Simulation summary

crystal, space group, system, method, remark, result
wurtzite AlN, P6_3mc, "Sc-Si pair (Sc_Al–Si_Al), charge 0, spin 1/2, about C1 symmetry, nucleus: N with 4 Al at 1.86 to 1.90 Å, 3.58 Å from the atom with the most spin", PBEsol on HSE06 geometries, -, a_iso(¹⁴N) 39.7 MHz; dipolar hyperfine coupling T of ¹⁴N (A∥ = A_iso + 2T) 1.67 MHz; ¹⁴N nuclear quadrupole coupling constant -0.12 MHz; net spin within the atom's Voronoi cell 0.055 electrons
wurtzite GaN, P63mc, "B on Ga's site next to F on N's site, charge +1, spin 1/2, about C1 symmetry, nucleus: N with 4 Ga at 1.93 to 1.95 Å, 1.95 Å from the atom with the most spin", HSE06, this charge is never the stable one, a_iso(¹⁴N) 35.0 MHz; dipolar hyperfine coupling T of ¹⁴N (A∥ = A_iso + 2T) 3.11 MHz; ¹⁴N nuclear quadrupole coupling constant 0.10 MHz; EFG asymmetry parameter η 0.69; net spin within the atom's Voronoi cell 0.072 electrons; s contribution to the site's PAW-sphere spin magnetisation 0.012 electrons